First-principles data

[DFT-r2SCAN] Mg4V2O9 [P-3c1]: compression modulus = 169 GPa
[r2SCAN+rVV10] tetragonal Ac2SnO [P4/nmm, No. 129]: total magnetic moment per atom = 0.00 μB/atom